Relaxed structures from a DFT study of As on N's site next to Cd on Ga's site in GaN (P63mc)

They can include metastable forms and reference structures, such as a clean host or a free molecule. Learned potentials proposed many of the starting structures, and made any amorphous part.

A periodic cell (AsCdGa149N149, charge +1), relaxed in r2SCAN:
300
Lattice="15.919 0 0 -7.9595 13.7863 0 0 0 15.5531" pbc="T T T"
Ga 12.662 1.836 0.001
Ga 4.782 4.599 0
Ga 7.958 4.601 -0.001
Ga 11.134 4.601 0.001
Ga -1.625 4.665 -0.001
Ga 6.371 7.349 -0.001
Ga 9.546 7.35 -0.001
Ga 7.96 10.1 0.001
Ga -6.324 12.805 -0.001
Ga 6.329 12.806 0.001
As -0.002 1.837 1.938
N 6.4 1.848 1.95
N 9.517 1.849 1.95
N -3.212 7.378 1.95
N 3.208 7.376 1.95
N -4.768 10.074 1.95
N 4.767 10.075 1.95
N 3.291 1.838 1.956
N 12.624 1.841 1.958
N 4.78 4.598 1.955
N 7.957 4.601 1.952
N 11.134 4.6 1.955
N -1.654 4.696 1.956
N 1.645 4.689 1.956
N 6.371 7.349 1.952
N 9.544 7.349 1.952
N -0.001 7.369 1.955
N -1.593 10.11 1.952
N 1.593 10.11 1.952
N 7.958 10.101 1.955
N -6.312 12.764 1.956
N 6.314 12.771 1.958
N -3.171 12.859 1.955
N 0 12.868 1.952
N 3.171 12.86 1.956
Ga 4.857 0.908 2.602
Ga 7.958 0.915 2.6
Ga 11.058 0.909 2.604
Ga 3.194 3.683 2.601
Ga 6.373 3.682 2.593
Ga 9.542 3.683 2.593
Ga 12.72 3.687 2.602
Ga 4.783 6.436 2.593
Ga 7.958 6.433 2.594
Ga 11.134 6.438 2.593
Ga -1.627 6.514 2.602
Ga 1.622 6.51 2.602
Ga -3.181 9.193 2.6
Ga -0.001 9.205 2.593
Ga 3.179 9.192 2.6
Ga 6.368 9.18 2.593
Ga 9.55 9.181 2.593
Ga -4.724 11.878 2.602
Ga -1.58 11.941 2.593
Ga 1.579 11.941 2.594
Ga 4.724 11.88 2.604
Ga 7.961 11.93 2.602
Ga 1.884 0.741 2.655
Ga 14.024 0.745 2.662
Ga -0.008 4.019 2.655
N 6.368 3.676 4.546
N 9.548 3.676 4.546
N 4.775 6.435 4.546
N 7.958 6.433 4.546
N 11.142 6.436 4.546
N 0 9.196 4.546
N 6.365 9.189 4.546
N 9.552 9.189 4.546
N -1.588 11.946 4.546
N 1.588 11.946 4.546
N 1.624 0.899 4.576
N 4.788 0.915 4.553
N 7.959 0.916 4.551
N 11.129 0.916 4.554
N 14.292 0.899 4.577
N -0.002 3.715 4.576
N 3.183 3.676 4.553
N 12.733 3.678 4.554
N -1.596 6.448 4.554
N 1.594 6.447 4.553
N -3.181 9.193 4.551
N 3.18 9.193 4.551
N -4.766 11.938 4.554
N 4.765 11.939 4.554
N 7.959 11.946 4.554
Ga 0 1.839 5.162
Ga 3.213 1.848 5.209
Ga 6.376 1.842 5.194
Ga 9.54 1.842 5.195
Ga 12.703 1.85 5.211
Ga -1.617 4.618 5.21
Ga 1.615 4.617 5.209
Ga 4.784 4.601 5.185
Ga 7.958 4.598 5.187
Ga 11.132 4.602 5.186
Ga -3.193 7.36 5.194
Ga -0.001 7.364 5.192
Ga 3.191 7.359 5.194
Ga 6.369 7.351 5.187
Ga 9.548 7.351 5.187
Ga -4.774 10.099 5.194
Ga -1.591 10.111 5.19
Ga 1.59 10.111 5.19
Ga 4.773 10.099 5.195
Ga 7.959 10.098 5.186
Ga -6.361 12.835 5.21
Ga 6.362 12.834 5.211
Ga -3.175 12.862 5.192
Ga -0.001 12.865 5.19
Ga 3.174 12.862 5.193
N -0.001 1.838 7.118
N 6.369 1.84 7.142
N 9.549 1.84 7.142
N 4.778 4.597 7.135
N 7.959 4.596 7.138
N 11.139 4.598 7.136
N -3.188 7.354 7.142
N -0.001 7.356 7.14
N 3.186 7.354 7.142
N 6.368 7.352 7.138
N 9.55 7.352 7.138
N -4.777 10.107 7.142
N -1.592 10.11 7.14
N 1.591 10.11 7.14
N 4.776 10.107 7.142
N 7.959 10.106 7.136
N -3.181 12.866 7.14
N 0 12.867 7.14
N 3.181 12.866 7.141
N 3.187 1.839 7.151
N 12.731 1.84 7.152
N -1.596 4.599 7.152
N 1.594 4.599 7.151
N -6.367 12.863 7.152
N 6.366 12.863 7.152
Ga 1.59 0.92 7.779
Ga 4.784 0.914 7.779
Ga 7.959 0.918 7.781
Ga 11.133 0.915 7.781
Ga 14.328 0.92 7.78
Ga -0.001 3.675 7.779
Ga 3.192 3.682 7.778
Ga 6.369 3.679 7.779
Ga 9.548 3.679 7.78
Ga 12.725 3.682 7.779
Ga -1.593 6.445 7.78
Ga 1.592 6.444 7.779
Ga 4.778 6.435 7.779
Ga 7.959 6.434 7.778
Ga 11.139 6.435 7.78
Ga -3.183 9.192 7.78
Ga -0.001 9.195 7.781
Ga 3.182 9.192 7.781
Ga 6.368 9.187 7.78
Ga 9.55 9.187 7.78
Ga -4.767 11.942 7.78
Ga -1.589 11.946 7.781
Ga 1.588 11.947 7.781
Ga 4.767 11.942 7.781
Ga 7.959 11.937 7.779
N 1.589 0.921 9.739
N 4.781 0.916 9.726
N 7.959 0.918 9.729
N 11.137 0.916 9.728
N 14.33 0.921 9.74
N -0.001 3.674 9.739
N 3.19 3.68 9.724
N 6.368 3.678 9.73
N 9.55 3.678 9.73
N 12.728 3.68 9.725
N -1.593 6.441 9.726
N 1.592 6.441 9.726
N 4.777 6.434 9.73
N 7.959 6.434 9.73
N 11.141 6.434 9.73
N -3.183 9.192 9.729
N 0 9.193 9.73
N 3.182 9.192 9.729
N 6.368 9.189 9.73
N 9.55 9.189 9.73
N -4.77 11.944 9.726
N -1.591 11.948 9.73
N 1.59 11.948 9.731
N 4.77 11.945 9.728
N 7.959 11.941 9.725
Ga 3.198 1.844 10.35
Ga -1.605 4.606 10.35
Ga 1.603 4.606 10.35
Ga -6.365 12.852 10.35
Ga 0 1.839 10.385
Ga 6.371 1.84 10.367
Ga 9.547 1.841 10.367
Ga 12.721 1.844 10.351
Ga 4.781 4.599 10.372
Ga 7.959 4.597 10.369
Ga 11.137 4.599 10.372
Ga -3.188 7.356 10.367
Ga -0.001 7.357 10.369
Ga 3.187 7.356 10.367
Ga 6.368 7.352 10.369
Ga 9.549 7.352 10.369
Ga -4.776 10.105 10.367
Ga -1.592 10.11 10.369
Ga 1.591 10.11 10.369
Ga 4.775 10.105 10.367
Ga 7.959 10.103 10.372
Ga -3.181 12.865 10.369
Ga 0 12.867 10.369
Ga 3.18 12.865 10.369
Ga 6.365 12.853 10.351
N 3.215 1.85 12.297
N 6.375 1.843 12.316
N 9.544 1.843 12.316
N 12.705 1.85 12.3
N -1.619 4.618 12.297
N 1.617 4.617 12.297
N 4.779 4.598 12.324
N 7.959 4.597 12.321
N 11.139 4.598 12.324
N -3.192 7.358 12.315
N -0.001 7.355 12.32
N 3.191 7.358 12.316
N 6.368 7.352 12.321
N 9.549 7.352 12.321
N -4.776 10.101 12.315
N -1.592 10.11 12.319
N 1.591 10.111 12.32
N 4.775 10.102 12.316
N 7.959 10.106 12.324
N -6.363 12.833 12.297
N 6.363 12.836 12.3
N -3.182 12.866 12.32
N 0 12.867 12.32
N 3.182 12.867 12.321
N 0.001 1.839 12.388
Ga 1.672 0.872 12.896
Ga 14.252 0.876 12.897
Ga -0.001 3.77 12.896
Ga 4.798 0.916 12.958
Ga 7.959 0.918 12.956
Ga 11.121 0.917 12.958
Ga 3.19 3.68 12.959
Ga 6.371 3.678 12.96
Ga 9.547 3.678 12.96
Ga 12.728 3.681 12.96
Ga 4.778 6.436 12.96
Ga 7.959 6.434 12.959
Ga 11.14 6.437 12.96
Ga -1.602 6.455 12.958
Ga 1.6 6.455 12.958
Ga -3.183 9.192 12.956
Ga 0 9.195 12.959
Ga 3.182 9.192 12.956
Ga 6.367 9.187 12.96
Ga 9.552 9.187 12.96
Ga -4.762 11.93 12.958
Ga -1.589 11.946 12.959
Ga 1.588 11.946 12.96
Ga 4.763 11.931 12.958
Ga 7.96 11.94 12.96
N 1.838 0.774 14.834
N 14.085 0.78 14.841
N -0.003 3.963 14.834
N 4.832 0.911 14.907
N 7.96 0.914 14.906
N 11.089 0.912 14.908
N 3.181 3.675 14.92
N 6.37 3.679 14.914
N 9.547 3.679 14.914
N 12.736 3.677 14.921
N 4.779 6.435 14.914
N 7.958 6.433 14.911
N 11.138 6.436 14.914
N -1.615 6.489 14.907
N 1.613 6.487 14.907
N -3.179 9.194 14.905
N 0 9.201 14.911
N 3.179 9.195 14.906
N 6.368 9.186 14.914
N 9.55 9.186 14.914
N -4.74 11.902 14.907
N -1.584 11.944 14.911
N 1.585 11.945 14.911
N 4.742 11.906 14.908
N 7.96 11.949 14.921
Cd 0.009 1.844 15.039
Ga -0.001 7.369 15.546
Ga -1.592 10.111 15.549
Ga 1.591 10.111 15.549
Ga -3.171 12.859 15.546
Ga 0 12.867 15.549
Ga 3.171 12.86 15.548
Ga 3.256 1.831 15.551
Ga 6.393 1.842 15.55
Ga 9.526 1.843 15.55
Ga 1.621 4.662 15.551
Ga -3.201 7.374 15.55
Ga 3.199 7.373 15.55
Ga -4.766 10.085 15.55
Ga 4.767 10.086 15.55

A periodic cell (AsCdGa149N149, net moment 1 μB), relaxed in r2SCAN:
300
Lattice="15.919 0 0 -7.9595 13.7863 0 0 0 15.5531" pbc="T T T"
Ga -0.004 1.823 0.002
Ga 3.175 1.834 0.003
Ga 6.357 1.859 0.001
Ga 12.746 1.852 0.003
Ga -1.606 4.547 0.008
Ga 1.623 4.524 0.007
Ga 4.788 4.577 0.001
Ga 11.146 4.603 -0.001
Ga -3.17 7.361 0.013
Ga 9.558 7.352 -0.001
Ga -4.825 10.122 0.008
Ga 7.977 10.113 0.003
Ga -6.384 12.872 0.002
Ga -3.231 12.931 0.007
Ga 0.041 7.062 0.134
Ga -1.824 10.291 0.134
Cd 1.974 10.331 0.16
N 9.549 1.841 1.949
N 6.368 7.35 1.949
N 4.769 10.098 1.948
N 3.17 12.868 1.948
N -0.006 1.829 1.955
N 3.175 1.834 1.956
N 6.359 1.842 1.955
N 12.733 1.835 1.955
N -1.599 4.578 1.961
N 1.594 4.576 1.962
N 4.774 4.586 1.955
N 7.959 4.596 1.953
N 11.143 4.595 1.953
N -0.003 7.287 2.048
N 3.182 7.34 1.96
N -3.182 7.354 1.968
N 9.551 7.354 1.953
N -4.794 10.113 1.961
N -1.651 10.141 2.048
N 7.955 10.111 1.955
N -6.379 12.867 1.955
N -3.2 12.879 1.962
N -0.012 12.873 1.96
N 6.357 12.862 1.95
N 1.586 10.107 2.251
Ga 1.585 0.916 2.597
Ga 4.768 0.929 2.601
Ga 7.954 0.929 2.591
Ga 11.138 0.921 2.592
Ga 14.321 0.912 2.593
Ga -0.003 3.664 2.599
Ga 3.188 3.666 2.601
Ga 6.369 3.678 2.595
Ga 9.55 3.678 2.591
Ga 12.726 3.667 2.6
Ga -1.617 6.404 2.637
Ga 1.616 6.405 2.639
Ga 4.781 6.424 2.591
Ga 7.959 6.432 2.591
Ga 11.138 6.431 2.594
Ga -3.223 9.185 2.637
Ga -0.033 9.172 2.619
Ga 6.366 9.186 2.592
Ga 9.538 9.189 2.6
Ga 4.762 11.941 2.585
Ga 7.95 11.947 2.593
Ga -4.788 11.952 2.599
Ga -1.605 11.984 2.639
Ga 3.2 9.16 2.659
Ga 1.572 11.978 2.659
N 1.588 0.918 4.549
N 7.955 0.929 4.544
N 11.141 0.923 4.544
N 14.323 0.917 4.545
N -0.004 3.67 4.55
N 6.369 3.677 4.547
N 9.55 3.678 4.544
N 12.729 3.672 4.549
N 4.782 6.425 4.544
N 7.96 6.432 4.544
N 11.136 6.43 4.546
N 6.37 9.188 4.544
N 9.545 9.188 4.549
N -4.783 11.949 4.55
N 4.771 11.946 4.54
N 7.955 11.947 4.545
N 4.772 0.924 4.551
N 3.185 3.671 4.551
N -1.608 6.419 4.577
N 1.599 6.422 4.579
N -3.205 9.185 4.577
N -0.03 9.174 4.581
N 3.204 9.172 4.6
N -1.599 11.961 4.579
N 1.585 11.976 4.6
Ga -0.004 1.832 5.187
Ga 3.179 1.836 5.19
Ga 6.364 1.843 5.187
Ga 9.549 1.842 5.183
Ga 12.733 1.836 5.185
Ga -1.597 4.58 5.195
Ga 1.591 4.58 5.194
Ga 4.778 4.591 5.187
Ga 7.959 4.596 5.185
Ga 11.139 4.594 5.187
Ga -3.198 7.345 5.199
Ga -0.007 7.34 5.197
Ga 3.197 7.335 5.206
Ga 6.369 7.35 5.183
Ga 9.548 7.351 5.187
Ga -4.792 10.114 5.195
Ga -1.607 10.111 5.197
Ga 1.584 10.106 5.163
Ga 4.787 10.112 5.195
Ga 7.956 10.109 5.185
Ga -6.375 12.867 5.187
Ga -3.198 12.875 5.194
Ga -0.009 12.888 5.206
Ga 3.19 12.877 5.195
Ga 6.363 12.865 5.181
N -0.002 1.835 7.138
N 3.18 1.837 7.14
N 6.364 1.841 7.138
N 9.551 1.843 7.134
N 12.736 1.84 7.136
N -1.593 4.585 7.142
N 1.591 4.581 7.139
N 4.776 4.592 7.138
N 7.96 4.596 7.137
N 11.143 4.596 7.14
N -3.192 7.348 7.142
N -0.002 7.344 7.148
N 3.193 7.34 7.145
N 6.371 7.351 7.134
N 9.551 7.353 7.14
N -4.786 10.115 7.142
N -1.601 10.114 7.148
N 1.593 10.111 7.129
N 4.788 10.115 7.139
N 7.961 10.111 7.136
N -6.372 12.868 7.138
N -3.197 12.874 7.139
N -0.007 12.882 7.145
N 3.194 12.877 7.139
N 6.37 12.869 7.132
Ga 3.193 9.187 7.749
Ga 1.593 11.959 7.749
Ga 1.589 0.918 7.778
Ga 4.773 0.924 7.779
Ga 7.958 0.931 7.779
Ga 11.143 0.927 7.775
Ga 14.326 0.918 7.775
Ga -0.001 3.67 7.781
Ga 3.186 3.673 7.779
Ga 6.369 3.678 7.777
Ga 9.551 3.678 7.778
Ga 12.732 3.674 7.78
Ga -1.602 6.425 7.766
Ga 1.599 6.42 7.76
Ga 4.785 6.428 7.779
Ga 7.961 6.433 7.778
Ga 11.139 6.432 7.784
Ga -3.197 9.188 7.766
Ga 0.001 9.192 7.759
Ga 6.374 9.188 7.775
Ga 9.548 9.19 7.78
Ga 7.957 11.948 7.775
Ga -4.782 11.951 7.781
Ga -1.6 11.962 7.76
Ga 4.781 11.952 7.772
N 1.591 0.919 9.729
N 4.775 0.925 9.729
N 7.96 0.933 9.726
N 11.145 0.933 9.723
N 14.328 0.92 9.727
N 0 3.674 9.731
N 3.188 3.674 9.729
N 6.371 3.679 9.728
N 9.554 3.681 9.73
N 12.735 3.678 9.731
N -1.606 6.423 9.711
N 1.607 6.415 9.701
N 4.787 6.428 9.726
N 7.964 6.434 9.73
N 11.145 6.435 9.736
N -3.2 9.184 9.711
N 0.005 9.194 9.723
N 3.21 9.181 9.695
N 6.38 9.186 9.723
N 9.553 9.19 9.731
N 7.96 11.949 9.727
N -4.778 11.95 9.731
N -1.6 11.971 9.701
N 1.596 11.977 9.695
N 4.782 11.952 9.718
Ga 0.006 7.317 10.293
Ga 3.189 7.344 10.346
Ga -1.62 10.134 10.293
Ga 1.637 10.136 10.282
Ga 4.792 10.113 10.347
Ga -0.006 12.877 10.346
Ga 3.194 12.88 10.347
Ga -0.001 1.836 10.369
Ga 3.182 1.838 10.367
Ga 6.367 1.843 10.369
Ga 9.552 1.844 10.368
Ga 12.738 1.842 10.366
Ga -1.592 4.592 10.368
Ga 1.596 4.587 10.366
Ga 4.779 4.593 10.369
Ga 7.961 4.597 10.369
Ga 11.145 4.598 10.371
Ga -3.181 7.355 10.369
Ga 6.372 7.351 10.368
Ga 9.554 7.353 10.371
Ga -4.779 10.113 10.368
Ga 7.964 10.111 10.366
Ga -6.37 12.868 10.369
Ga -3.189 12.876 10.366
Ga 6.37 12.869 10.367
N 0.013 7.307 12.231
N -1.625 10.145 12.231
N 1.667 10.154 12.217
N -0.001 1.836 12.321
N 3.18 1.836 12.317
N 6.365 1.844 12.318
N 9.552 1.844 12.32
N 12.743 1.847 12.315
N -1.587 4.596 12.321
N 1.595 4.584 12.318
N 4.779 4.591 12.318
N 7.963 4.598 12.32
N 11.148 4.603 12.324
N 3.185 7.332 12.292
N -3.168 7.362 12.33
N 6.372 7.351 12.32
N 9.56 7.354 12.324
N -4.773 10.115 12.321
N 4.806 10.119 12.29
N 7.97 10.113 12.315
N -6.37 12.869 12.321
N -3.193 12.876 12.318
N -0.018 12.879 12.292
N 3.206 12.889 12.29
N 6.372 12.87 12.319
Ga 0.033 9.21 12.595
Ga 11.149 0.931 12.95
Ga 3.22 9.177 12.91
Ga 6.38 9.191 12.95
Ga 4.775 11.948 12.945
Ga 1.597 11.987 12.91
Ga 1.591 0.919 12.959
Ga 4.773 0.927 12.956
Ga 7.956 0.925 12.96
Ga 14.326 0.919 12.958
Ga 0.003 3.672 12.96
Ga 3.189 3.671 12.956
Ga 6.371 3.679 12.96
Ga 9.554 3.682 12.96
Ga 12.739 3.68 12.956
Ga -1.573 6.436 12.954
Ga 1.598 6.424 12.95
Ga 4.779 6.429 12.96
Ga 7.965 6.434 12.96
Ga 11.154 6.441 12.965
Ga -3.172 9.207 12.954
Ga 9.556 9.193 12.956
Ga 7.959 11.948 12.958
Ga -4.779 11.954 12.96
Ga -1.598 11.959 12.95
N 3.421 9.05 14.806
N 1.588 12.225 14.806
N 1.587 0.917 14.913
N 14.324 0.915 14.913
N 4.762 0.953 14.908
N 7.939 0.969 14.911
N 11.163 0.981 14.902
N 3.206 3.648 14.908
N 0.001 3.657 14.918
N 6.377 3.682 14.911
N 9.557 3.692 14.912
N 12.728 3.674 14.908
N 1.645 6.335 14.913
N -1.607 6.376 14.919
N 4.809 6.391 14.911
N 7.975 6.431 14.912
N 11.158 6.443 14.92
N -3.242 9.208 14.919
As -0.025 9.177 14.872
N 6.431 9.178 14.902
N 9.546 9.186 14.908
N 4.77 11.945 14.907
N 7.954 11.948 14.913
N -4.793 11.959 14.918
N -1.652 12.044 14.913
Ga 9.547 1.855 15.545
Ga 3.217 7.309 15.549
Ga 6.379 7.341 15.545
Ga 4.857 10.088 15.537
Ga -0.022 12.919 15.549
Ga 3.205 12.95 15.537
Ga 6.362 12.865 15.549
Ga 7.964 4.598 15.551

A periodic cell (AsCdGa149N149, charge -1), relaxed in r2SCAN:
300
Lattice="15.919 0 0 -7.9595 13.7863 0 0 0 15.5531" pbc="T T T"
Ga 3.181 1.837 0.005
Ga 12.737 1.837 0.005
Ga -1.62 4.535 0.002
Ga 1.619 4.535 0.002
Ga 7.959 4.596 -0.001
Ga -4.843 10.116 0.002
Ga 4.841 10.116 0.002
Ga 7.959 10.113 0.005
Ga -3.223 12.922 0.002
Ga 3.222 12.922 0.002
Ga -0.001 7.077 0.095
Ga -1.831 10.248 0.095
Ga 1.83 10.248 0.095
N -0.001 1.833 1.953
N 3.18 1.836 1.958
N 6.365 1.841 1.952
N 9.552 1.841 1.952
N 12.738 1.836 1.958
N -1.599 4.576 1.96
N 1.598 4.576 1.96
N 4.777 4.593 1.952
N 7.959 4.596 1.954
N 11.141 4.593 1.952
N -0.001 7.281 2.036
N -3.185 7.353 1.959
N 3.183 7.353 1.959
N 6.37 7.353 1.952
N 9.548 7.353 1.952
N -4.797 10.114 1.96
N -1.655 10.146 2.036
N 1.654 10.146 2.036
N 4.795 10.114 1.96
N 7.959 10.114 1.958
N -6.373 12.87 1.953
N -3.198 12.883 1.96
N -0.001 12.867 1.959
N 3.197 12.883 1.96
N 6.372 12.87 1.953
Ga -0.001 9.191 2.519
Ga 1.59 0.918 2.595
Ga 4.772 0.928 2.597
Ga 7.959 0.924 2.586
Ga 11.145 0.928 2.597
Ga 14.328 0.918 2.595
Ga -0.001 3.669 2.594
Ga 3.19 3.67 2.597
Ga 6.368 3.677 2.592
Ga 9.549 3.677 2.592
Ga 12.728 3.67 2.597
Ga -1.613 6.409 2.623
Ga 1.612 6.409 2.623
Ga 4.779 6.432 2.586
Ga 7.959 6.432 2.592
Ga 11.139 6.432 2.586
Ga -3.216 9.185 2.623
Ga 3.215 9.185 2.623
Ga 6.376 9.189 2.597
Ga 9.542 9.189 2.597
Ga -4.783 11.952 2.594
Ga -1.603 11.978 2.623
Ga 1.602 11.978 2.623
Ga 4.781 11.952 2.594
Ga 7.959 11.95 2.595
N 1.591 0.919 4.548
N 4.775 0.925 4.547
N 7.959 0.929 4.539
N 11.143 0.925 4.547
N 14.327 0.919 4.548
N -0.001 3.671 4.545
N 3.188 3.673 4.547
N 6.368 3.677 4.545
N 9.549 3.677 4.545
N 12.729 3.673 4.547
N 4.784 6.429 4.539
N 7.959 6.432 4.545
N 11.134 6.429 4.539
N -0.001 9.191 4.508
N 6.372 9.188 4.547
N 9.545 9.188 4.547
N 7.959 11.948 4.548
N -4.781 11.951 4.545
N 4.779 11.951 4.545
N -1.605 6.423 4.566
N 1.604 6.423 4.566
N -3.2 9.185 4.566
N 3.198 9.185 4.566
N -1.595 11.964 4.566
N 1.594 11.964 4.566
Ga -0.001 1.836 5.188
Ga 3.183 1.838 5.188
Ga 6.368 1.841 5.185
Ga 9.55 1.841 5.185
Ga 12.735 1.838 5.188
Ga -1.594 4.584 5.187
Ga 1.593 4.584 5.187
Ga 4.778 4.595 5.185
Ga 7.959 4.596 5.185
Ga 11.14 4.595 5.185
Ga -3.198 7.345 5.185
Ga 3.196 7.345 5.185
Ga -0.001 7.357 5.164
Ga 6.369 7.351 5.185
Ga 9.549 7.351 5.185
Ga -4.787 10.114 5.187
Ga -1.589 10.108 5.164
Ga 1.587 10.108 5.164
Ga 4.785 10.114 5.187
Ga 7.959 10.11 5.188
Ga -6.37 12.868 5.188
Ga -3.193 12.874 5.187
Ga -0.001 12.882 5.185
Ga 3.192 12.874 5.187
Ga 6.369 12.868 5.188
N -0.001 1.836 7.138
N 3.182 1.838 7.137
N 6.367 1.84 7.137
N 9.551 1.84 7.137
N 12.736 1.838 7.137
N -1.593 4.582 7.131
N 1.592 4.582 7.131
N 4.777 4.595 7.137
N 7.959 4.596 7.137
N 11.141 4.595 7.137
N -3.198 7.345 7.123
N -0.001 7.35 7.121
N 3.196 7.345 7.123
N 6.369 7.352 7.137
N 9.549 7.352 7.137
N -4.789 10.116 7.131
N -1.595 10.111 7.121
N 1.594 10.111 7.121
N 4.787 10.116 7.131
N 7.959 10.111 7.137
N -6.37 12.868 7.138
N -3.196 12.875 7.131
N -0.001 12.882 7.123
N 3.195 12.875 7.131
N 6.369 12.868 7.138
Ga -1.603 6.426 7.745
Ga 1.602 6.426 7.745
Ga -3.196 9.185 7.745
Ga 3.195 9.185 7.745
Ga -1.594 11.961 7.745
Ga 1.592 11.961 7.745
Ga 1.591 0.919 7.779
Ga 4.775 0.922 7.778
Ga 7.959 0.923 7.782
Ga 11.143 0.922 7.778
Ga 14.327 0.919 7.779
Ga -0.001 3.674 7.78
Ga 3.185 3.675 7.778
Ga 6.367 3.677 7.779
Ga 9.551 3.677 7.779
Ga 12.733 3.675 7.778
Ga 4.779 6.432 7.782
Ga 7.959 6.433 7.779
Ga 11.139 6.432 7.782
Ga -0.001 9.191 7.766
Ga 6.369 9.19 7.778
Ga 9.548 9.19 7.778
Ga -4.778 11.949 7.78
Ga 4.777 11.949 7.78
Ga 7.959 11.948 7.779
N 1.591 0.919 9.728
N 4.774 0.927 9.725
N 7.959 0.926 9.731
N 11.143 0.927 9.725
N 14.327 0.919 9.728
N -0.001 3.676 9.728
N 3.189 3.672 9.725
N 6.368 3.677 9.729
N 9.549 3.677 9.729
N 12.728 3.672 9.725
N -1.624 6.412 9.679
N 1.623 6.412 9.679
N 4.781 6.43 9.731
N 7.959 6.432 9.729
N 11.137 6.43 9.731
N -3.219 9.174 9.679
N -0.001 9.191 9.723
N 3.218 9.174 9.679
N 6.374 9.188 9.725
N 9.544 9.188 9.725
N -4.777 11.949 9.728
N 4.776 11.949 9.728
N 7.959 11.949 9.728
N -1.596 11.987 9.679
N 1.594 11.987 9.679
Ga -0.001 7.28 10.289
Ga -1.655 10.146 10.289
Ga 1.654 10.146 10.289
Ga -0.001 1.839 10.37
Ga 3.183 1.838 10.367
Ga 6.367 1.839 10.37
Ga 9.551 1.839 10.37
Ga 12.734 1.838 10.367
Ga -1.598 4.591 10.37
Ga 1.597 4.591 10.37
Ga 4.776 4.595 10.37
Ga 7.959 4.596 10.368
Ga 11.142 4.595 10.37
Ga -3.182 7.354 10.361
Ga 3.181 7.354 10.361
Ga 6.368 7.353 10.37
Ga 9.55 7.353 10.37
Ga -4.783 10.107 10.37
Ga 4.782 10.107 10.37
Ga 7.959 10.11 10.367
Ga -6.368 12.867 10.37
Ga -3.185 12.875 10.37
Ga -0.001 12.865 10.361
Ga 3.184 12.875 10.37
Ga 6.367 12.867 10.37
N -0.001 7.043 12.169
N -1.861 10.265 12.169
N 1.859 10.265 12.169
N -0.001 1.83 12.32
N 3.18 1.836 12.315
N 6.369 1.843 12.323
N 9.549 1.843 12.323
N 12.738 1.836 12.315
N -1.618 4.544 12.316
N 1.617 4.544 12.316
N 4.78 4.595 12.323
N 7.959 4.596 12.32
N 11.137 4.595 12.323
N 6.37 7.348 12.323
N 9.547 7.348 12.323
N -3.181 7.355 12.32
N 3.18 7.355 12.32
N -4.834 10.114 12.316
N 4.833 10.114 12.316
N 7.959 10.114 12.315
N -6.375 12.871 12.32
N -3.216 12.915 12.316
N -0.001 12.863 12.32
N 3.215 12.915 12.316
N 6.374 12.871 12.32
Cd -0.001 9.191 12.519
Ga -1.592 6.393 12.949
Ga 1.591 6.393 12.949
Ga -3.22 9.212 12.949
Ga 3.218 9.212 12.949
Ga -1.628 11.968 12.949
Ga 1.627 11.968 12.949
Ga 1.592 0.919 12.956
Ga 4.767 0.937 12.959
Ga 7.959 0.913 12.96
Ga 11.15 0.937 12.959
Ga 14.326 0.919 12.956
Ga -0.001 3.672 12.95
Ga 3.195 3.661 12.959
Ga 6.37 3.678 12.961
Ga 9.547 3.678 12.961
Ga 12.723 3.661 12.959
Ga 4.77 6.437 12.96
Ga 7.959 6.43 12.961
Ga 11.148 6.437 12.96
Ga 6.386 9.188 12.959
Ga 9.531 9.188 12.959
Ga 7.959 11.948 12.956
Ga -4.78 11.951 12.95
Ga 4.779 11.951 12.95
N 1.591 0.919 14.913
N 7.959 0.923 14.916
N 14.326 0.919 14.913
N 4.766 0.952 14.912
N 11.152 0.952 14.912
N -0.001 3.659 14.914
N 3.207 3.652 14.912
N 6.372 3.679 14.914
N 9.546 3.679 14.914
N 12.71 3.652 14.912
N -1.639 6.341 14.915
N 1.638 6.341 14.915
N 4.778 6.432 14.916
N 7.959 6.428 14.914
N 11.14 6.432 14.916
N -3.288 9.197 14.915
As -0.001 9.191 14.919
N 3.287 9.197 14.915
N 6.4 9.182 14.912
N 9.517 9.182 14.912
N 7.959 11.948 14.913
N -4.792 11.957 14.914
N -1.65 12.035 14.915
N 1.648 12.035 14.915
N 4.791 11.957 14.914
Ga 6.369 1.842 15.55
Ga 9.549 1.842 15.55
Ga 4.779 4.595 15.55
Ga 11.138 4.595 15.55
Ga 6.369 7.349 15.55
Ga 9.548 7.349 15.55
Ga -3.178 7.356 15.55
Ga 3.177 7.356 15.55
Ga -0.001 12.86 15.55
Ga -0.001 1.828 15.551
Ga -6.377 12.872 15.551
Ga 6.376 12.872 15.551
